Calculated properties

PBEsol predicts that Ti2RuNiBi2 (#122) has a hole effective mass (harmonic mean over directions) of 0.717 mₑ. LDA gives ScGeNO2 (#74) (in the unit cell of ScTiNO2) a hole effective mass (harmonic mean over directions) of 0.634 mₑ. rev-vdW-DF2 predicts that SiP2O6F2 (#147) ((0001) in-plane biaxial strain of -0.75%) (remark: doubtful) has a hole effective mass (harmonic mean over directions) of 2.932 mₑ. TASK gives SiS2 (I4/mcm) a hole effective mass (harmonic mean over directions) of 2.105 mₑ. LDA gives B8 magnesium telluride (+2% uniaxial strain parallel to [11-20]) a hole effective mass (harmonic mean over directions) of 0.273 mₑ. rev-vdW-DF2 predicts that molybdenum trisulfide (#62) (under biaxial strain of +2.4% in the (001) plane, other dimensions fixed) has a hole effective mass (harmonic mean over directions) of 1.188 mₑ, a strain energy of 4.717 meV/atom and a mean in-plane stress (negative in compression) of 1.454 GPa. HSE06+D3 predicts that C4H4O2 (#4) (remark: doubtful) has a hole effective mass (harmonic mean over directions) of 2.640 mₑ. TPSS predicts that HfGeSi2O8 (#143) (remark: doubtful) has a hole effective mass (harmonic mean over directions) of 2.393 mₑ.